[DFT (r2SCAN)] Zr15VSi16 (space group Cm), dilute V solute: heat of solution of the dopant = -0.05 eV, heat of solution of the dopant at saturation = 1.18 eV, change of volume by one atom of the dopant = -7.6 Å³, binding energy of the dopant with a vacancy = 0.20 eV